[HISS] ordered Zr₀.₂₅Ti₀.₇₅S₂ (R-3m, rhombohedral), at 6 GPa: volume = 18.8 Å³ per atom
[AM05] Hf2ZrIn (P4/mmm): volume = 21.6 Å³ per atom